Simulation summary

Q: What does DFT-PBEsol give for a (101)-oriented FeIn2Se4 surface (#121) (10.3 Å thick film)?
A: The density of states within about 0.2 eV of the Fermi level is 0.403 states/eV per atom, the spin polarisation near the Fermi level is -99.71 % and the largest spin moment on one atom is 3.111 μB.

Q: What does DFT-r2SCAN give for a (001)-oriented Sc3SeS2 surface (#71) (5.6 Å thick film)?
A: The surface energy is 1.25 J/m2.

Q: What does DFT-r2SCAN give for Li substituting for Au (site 1 of 2) in AuAg2 (P-62m) (1 in 9)?
A: The substitution energy is -0.50 eV.

Q: What does DFT-r2SCAN give for Cl substituting for S in Cu2ZnSnSSe3 (P1) (1 in 4)?
A: The lattice constant a is 5.662 Å, the lattice constant b is 5.645 Å, the lattice constant c is 6.969 Å, the mean distance from the doped site to its 4 nearest neighbours is 2.610 Å and the change in volume per atom is 1.729 %.

Q: What does DFT-r2SCAN give for a (10-10)-oriented Fe2Rh3Cu surface (#164) (10.8 Å thick film)?
A: The net moment is 1.61 μB/atom.

Task: estimate the r2SCAN+SOC result for Te incorporated on the Se sublattice (Te_{Se}) in Pt3Bi2Se2 (#199) (substituted fraction x = 1/8) (remark: doubtful: it includes the strain energy of another functional's geometry).
Answer: substitution energy 0.26 eV

Task: estimate the DFT-r2SCAN result for a neutral In-on-Au antisite (In_{Au}) (site 2 of 6) in Au12AgIn3 (#38) (32-atom supercell, elemental reference states).
Answer: defect formation energy -0.11 eV

Task: estimate the vdW-DF3-opt1 result for a (001)-oriented V3Ru surface (#63) (6.3 Å thick film).
Answer: density of states within about 0.2 eV of the Fermi level 1.321 states/eV per atom

Q: What does HLE17 give for KAg3F6 (Cmmm)?
A: The calculated band gap is 0.00 eV.

Q: What does DFT-HSE06 give for a neutral P vacancy defect (Vac_{P}) (site 6 of 6) in In3GaAl2P6 (#8) (36-atom supercell) (remark: doubtful: a hybrid seldom loses a moment, so this one has probably kept a false state from its start)?
A: The calculated widest gap near the Fermi level is 1.131 eV, the calculated gap between filled and empty levels is 0.000 eV, the net spin moment of the cell is 0.000 μB and the largest spin moment on one atom is 0.000 μB.

Task: estimate the DFT-r2SCAN result for a (110)-oriented Ir2AuZn3 surface (#123) (4.4 Å thick film).
Answer: surface energy 1.59 J/m2

Task: estimate the PET-OMat-S+D3(BJ) (machine-learned potential) result for WMoS2Te2 (Pm).
Answer: lowest optical phonon at the zone centre (negative if imaginary) 108.5 cm⁻¹

Q: What does DFT-HSE06 give for the (11-20) surface of Nb3VGa2C2 (P3m1) (6.1 Å film)?
A: The work function is 3.57 eV.

Task: estimate the DFT-PBEsol result for Ti incorporated on the Hf sublattice (Ti_{Hf}) in Hf4GeSi (#124) (substituted fraction x = 1/16).
Answer: density of states within about 0.4 eV of the Fermi level 0.478 states/eV per atom

Q: What does SCAN give for Ag4SiGeS6 (#8) (remark: doubtful: it includes the strain energy of another functional's geometry)?
A: The energy of formation is -0.37 eV/atom.

Q: What does DFT-r2SCAN give for Sr2Ni (#2)?
A: The density of states within about 0.4 eV of the Fermi level is 0.904 states/eV per atom.

Q: What does optPBE-vdW give for Nb6Mo5Al (#71)?
A: The density of states within about 0.4 eV of the Fermi level is 0.662 states/eV per atom.

Q: What does TM give for Ge incorporated on the O sublattice (Ge_{O}) (next to 1 Zr) in Ruddlesden-Popper Ba2ZrO4 (substituted fraction x = 1/20) (remark: doubtful: it includes the strain energy of another functional's geometry)?
A: The substitution energy is 8.02 eV.

Q: What does optB88-vdW give for O incorporated on the N sublattice (O_{N}) (next to 4 Hf, 1 Mo and 1 Ti) in Hf2TiMoN2 (#38) (substituted fraction x = 1/8)?
A: The density of states within about 0.4 eV of the Fermi level is 0.578 states/eV per atom.

Task: estimate the HISS+SOC result for a (100)-oriented BaPd2Sn2 surface (#129) (7.1 Å thick film).
Answer: calculated band gap 0.00 eV

Q: What does r2SCAN+D3(BJ)-ATM give for Sn incorporated on the P sublattice (Sn_{P}) (site 3 of 3) in In7NP6 (#8) (substituted fraction x = 1/12)?
A: The substitution energy is 1.88 eV.

Task: estimate the r2SCAN+D3(BJ) result for P substituting for S (next to 3 Pt) in Sn2Pt3S2Se8 (P3m1) (1 in 6).
Answer: density of states within about 0.4 eV of the Fermi level 0.125 states/eV per atom

Q: What does DFT-HSE06 give for Cd incorporated on the Co sublattice (Cd_{Co}) in TiCoSi (#189) (substituted fraction x = 1/9)?
A: The substitution energy is 1.92 eV.

Q: What does r2SCAN+D3(BJ)+SOC give for a sheet of CaCdI4 (C2/m) (1 layer)?
A: The hole mass (harmonic mean over directions) is 0.587 m_e.